rev-vdW-DF2//r2SCAN+rVV10 run on α-quartz SiO2(10-10) with 7.6 vicinal silanols per nm², reaction O-H* + Si2Cl6 → O-Si(SiCl3)Cl2* + HCl (first ligand exchange; SiCl3 = trichlorosilyl), 1.31 nm² cell (remark: r2SCAN+rVV10 missed its lab check on barriers) finished: activation energy from the adsorbed state = 0.68 eV, relative energy of the TS (separated reactants = 0) = 0.19 eV, reverse barrier from the adsorbed products = 0.44 eV, overall barrier for reaction and desorption, taken as the largest uphill energy difference from any earlier to any later state = 0.68 eV